Calculated properties

- BaSc2TiO6 (Imm2): GGA-PBE harmonic mean of the directional hole effective masses 1.714 m_0
- YAlIn2N4 (Pmm2): mBJ (remark: doubtful) harmonic mean of the directional hole effective masses 0.592 m_0
- hexagonal In2GaAlO6 (P-6m2), +1.6% uniaxial deformation along [0001], cell otherwise fixed: SCAN (remark: doubtful) harmonic mean of the directional hole effective masses 2.117 m_0
- trigonal PbCdS2 (P3m1), at 3 gigapascals: GGA-PBE (remark: doubtful) harmonic mean of the directional hole effective masses 0.740 m_0
- orthorhombic Cs2LiVO4 (Cmc2_1), (001) in-plane biaxial strain of +2%: PBE+U (remark: doubtful) harmonic mean of the directional hole effective masses 7.468 m_0
- trigonal TiSn2SiO8 (P3m1): PW91 harmonic mean of the directional hole effective masses 2.770 m_0
- tetragonal NaLiLu2O4 (I-4m2): GGA-PBEsol (remark: doubtful) harmonic mean of the directional hole effective masses 0.794 m_0
- antifluorite potassium selenide (Fm-3m), +3% equibiaxial strain in (001), other strain components zero: PBEsol+SOC (remark: doubtful) harmonic mean of the directional hole effective masses 2.904 m_0
- MgCdZn4O6 (P3m1), +1% uniaxial strain along [1-100]: GGA-PBEsol (remark: doubtful: the gap is so narrow that the bands may be inverted) harmonic mean of the directional hole effective masses 0.552 m_0
- monoclinic GeSi2N4 (Pm): PBE+D3(BJ) harmonic mean of the directional hole effective masses 1.162 m_0
- rhombohedral ordered AlP0.4As0.6 (R3m): GGA-PBEsol harmonic mean of the directional hole effective masses 0.284 m_0
- orthorhombic calcium carbonate (CaCO3) (Pnma), (001) in-plane biaxial strain of +0.8%: GGA-PBE (remark: doubtful) harmonic mean of the directional hole effective masses 2.903 m_0